Computed values

Calculations on cubic GeHf (space group Fm-3m, no. 225) with r2SCAN meta-GGA yield a V/N of 19.9 Å3/atom. With HSE03, we obtain for rhombohedral LaOPZn (space group R-3m, no. 166) (-3% uniaxial strain along [11-20]) a V/N of 18.3 Å3/atom. Calculations on rhombohedral Hg2SeTe (space group R3m, no. 160) (+1.5% biaxial strain in the (11-20) plane) with PET-OMat-S (machine-learned potential) yield a V/N of 34.5 Å3/atom. Calculations on trigonal AsClSe (space group P3m1, no. 156) (at 2 GPa) with r2SCAN+D3(BJ) yield a V/N of 22.6 Å3/atom.